We ran Stillinger-Weber (force field) on cubic ZnS (+3% biaxial (001) strain at constant perpendicular cell length) and found that its strain energy is 16.67 meV/atom and its average in-plane stress (tensile positive) is 4.354 GPa.